First-principles data

When SnThOS2 in P4/nmm is calculated with r2SCAN+rVV10, the net magnetic moment μ is 0.00 Bohr magnetons per atom.
When K2InAlSe4 in I-4 is calculated with r²SCAN, the net magnetic moment μ is 0.00 Bohr magnetons per atom.
We ran r²SCAN on the lithium manganese chloride LiMnCl3 in P1 and found that its net magnetic moment μ is 0.00 Bohr magnetons per atom.
When NaPbF3 in R3c is calculated with r2SCAN+rVV10, the net magnetic moment μ is 0.00 Bohr magnetons per atom.
When the manganese mercury oxide Mn2Hg15O3 in P1 is calculated with r²SCAN, the net magnetic moment μ is 0.00 Bohr magnetons per atom.
When Li2CaPb intermetallic in Fm-3m is calculated with PBE, the net magnetic moment μ is 0.00 Bohr magnetons per atom.
When the lithium strontium vanadium oxide LiSrVO4 in I-4 is calculated with PBEsol, the net magnetic moment μ is 0.00 Bohr magnetons per atom.
When Fe2Co2Ga intermetallic in R-3m is calculated with r²SCAN, the net magnetic moment μ is 1.75 Bohr magnetons per atom.
When CaAl2Sb2O7 in R32 is calculated with r²SCAN, the net magnetic moment μ is 0.00 Bohr magnetons per atom.
When MnBa4OS4 in P4/nmm is calculated with r²SCAN, the net magnetic moment μ is 0.00 Bohr magnetons per atom.
We ran r2SCAN+rVV10 on LiRhSe2 in Pnnm and found that its net magnetic moment μ is 0.00 Bohr magnetons per atom.
When the sodium gold antimonide NaAuSb in Cmcm is calculated with r²SCAN, the net magnetic moment μ is 0.00 Bohr magnetons per atom.
When RbZn4Sb3 in P4/mmm is calculated with r2SCAN+rVV10, the net magnetic moment μ is 0.00 Bohr magnetons per atom.
When Cd2GeSiAs4 in I-4 is calculated with r2SCAN+rVV10, the net magnetic moment μ is 0.00 Bohr magnetons per atom.
When Pt6TlGe in I-42m is calculated with r²SCAN, the net magnetic moment μ is 0.00 Bohr magnetons per atom.
We ran r²SCAN on CrPS in Pmn21 and found that its net magnetic moment μ is 1.00 Bohr magnetons per atom.